1. monoclinic Y2RhSi2 (space group No. 12), platinum substituting for rhodium (PtRh), 1-in-6 replacement: PBEsol substitution energy -0.3 eV
2. monoclinic Y3Au4Ga2 (space group No. 12), (1 1 0) facet, thickness t = 8.2 Å: r²SCAN+SOC (remark: doubtful: it includes the strain energy of another functional's geometry) surface energy 1.4 J/m²
3. orthorhombic NbPtPd4 (space group No. 65), (1 0 0) facet, thickness t = 3.9 Å: rev-vdW-DF2 density of states within about 0.2 eV of the Fermi level 1.003 states/eV per atom
4. hexagonal BaSn3O4 (space group No. 190), lithium substituting for tin (LiSn), 1-in-12 replacement: PBEsol substitution energy 0.3 eV
5. FeNi2 (space group P-3m1), neutral Fe vacancy, 27-atom cell: r²SCAN+rVV10 density of states within about 0.4 eV of the Fermi level 0.889 states/eV per atom, spin polarisation near the Fermi level -67.56 %, net spin moment of the cell 35.95 μB, largest spin moment on one atom 2.986 μB
6. hexagonal SrPtZn (space group No. 189): PBEsol volume 21 Å³ per atom
7. orthorhombic Zr2TiIr2In3 (space group No. 38), niobium substituting for zirconium (NbZr), 1-in-6 replacement: vdW-DF3-opt2 (remark: doubtful: it includes the strain energy of another functional's geometry) substitution energy 1.2 eV
8. hexagonal Sr6CuAg5Zn6 (space group No. 189): HSE12s (remark: doubtful: it includes the strain energy of another functional's geometry) energy of mixing from SrAgZn and SrCuZn in the P-62m structure -1.075 meV/atom
9. Pd2PTe3 (space group P-3m1): r2SCAN lattice constant a 7.955 Å, lattice constant c 5.104 Å, density 7.440 g/cm³, mean distance to the nearest neighbour 2.597 Å, mean distance from Pd to its 6 nearest neighbours 2.636 Å
10. cubic MoCu3Se4 (space group No. 215): HSE06 density of states within about 0.4 eV of the Fermi level 0.586 states/eV per atom
11. hexagonal BaAuSn (space group No. 194): PBEsol bulk modulus 47 GPa
12. MnNiSn (space group P63/mmc), (11-20) surface, 6.5 Å film: HSE06 density of states within about 0.2 eV of the Fermi level 0.349 states/eV per atom, spin polarisation near the Fermi level -24.37 %, largest spin moment on one atom 4.359 μB
13. monoclinic LaBiO2Se (space group No. 11), (0 1 0) facet, thickness t = 8.1 Å: SevenNet-l3i5 (machine-learned potential) surface energy 0.5 J/m²
14. tetragonal Ba2MgAu4Si3 (space group No. 115), arsenic substituting for silicon (AsSi) (4-fold site), 1-in-12 replacement: SOGGA density of states within about 0.4 eV of the Fermi level 0.434 states/eV per atom
15. cubic Ca3Ir4Sn4 (space group No. 217), (0 0 1) facet, thickness t = 8.0 Å: SG4 (remark: doubtful: it includes the strain energy of another functional's geometry) surface energy 1.5 J/m²
16. trigonal Ba5V5O14 (space group No. 164): AM05 (remark: doubtful: it includes the strain energy of another functional's geometry) energy of formation -2.8 eV per atom
17. orthorhombic HfNb2B4 (space group No. 71): PBEsol volume 11 Å³ per atom
18. monoclinic Rb3Tl3Cl2Br4 (space group No. 8): r²SCAN+SOC (remark: doubtful: it includes the strain energy of another functional's geometry) energy of formation -1.6 eV per atom
19. tetragonal Fe4AlSi3 (space group No. 123), tin substituting for aluminum (SnAl), 1-in-4 replacement: HISS density of states within about 0.4 eV of the Fermi level 0.120 states/eV per atom
20. 211 MAX phase Ta2AlC, neutral aluminum vacancy defect (VAl), pure-element reservoirs, 32-atom supercell: LDA (remark: doubtful: it includes the strain energy of another functional's geometry) defect formation energy 3.4 eV
21. tetragonal Ba2Y2Ge2O (space group No. 139), (1 0 0) facet, thickness t = 4.6 Å: PBEsol ionization potential 2.1 eV
22. tetragonal Hf4SiP (space group No. 124), tantalum substituting for hafnium (TaHf), 1-in-16 replacement: optB86b-vdW (remark: doubtful: it includes the strain energy of another functional's geometry) substitution energy 0.5 eV
23. BaZnTiSe4 (space group P4/nbm), (100) surface, 12.2 Å film: r2SCAN electron affinity 4.1 eV
24. ZrNbMn4 (space group F-43m), Cr substituting for Nb, 1 in 4: PBEsol lattice constant a 6.800 Å, mean distance from the doped site to its 16 nearest neighbours 2.821 Å, change in volume per atom -1.603 %
25. monoclinic HfCo4Zn8 (space group No. 12), neutral zinc vacancy defect (VZn) (14-fold site), 26-atom supercell: PBEsol+DMFT largest lasting moment of a d shell in the paramagnet 0.554 μB, largest instantaneous moment of a d shell 1.434 μB
26. monoclinic Ba2SrIn2AsP3 (space group No. 8): PBEsol volume 28 Å³ per atom
27. orthorhombic Zr5Ga2Sb (space group No. 69), neutral gallium-on-antimony antisite (GaSb), 32-atom supercell: HSE06 density of states within about 0.4 eV of the Fermi level 0.874 states/eV per atom
28. tetragonal VW4Si3 (space group No. 140): MACE-MPA-0 (machine-learned potential) energy of formation -0.3 eV per atom
29. tetragonal Mg3Sn5O8 (space group No. 99): r²SCAN+rVV10 lattice constant a 5.459 Å, lattice constant c 8.893 Å, density 4.978 g/cm³, mean distance to the nearest neighbour 2.054 Å, mean distance from Mg to its 4 nearest neighbours 1.978 Å
30. triclinic Be2SnSiSb2As2 (space group No. 1): r2SCAN hole mass (harmonic mean over directions) 0.171 m_e, shear modulus (Hill average) 44.86 GPa, Young's modulus (Hill average) 109.4 GPa, energy of mixing from Be2SnSiAs4 and Be2SnSiSb4 in the I-4 structure 19.35 meV/atom, Poisson's ratio (Hill average) 0.219, longitudinal speed of sound in a polycrystal 5.017 km/s
31. hexagonal CuZnAs (space group No. 186): r2SCAN energy of formation -0.1 eV per atom
32. Y5SnSe4 (space group I4/m), I substituting for Se, 1 in 12: r²SCAN+SOC (remark: doubtful: it includes the strain energy of another functional's geometry) substitution energy 2.4 eV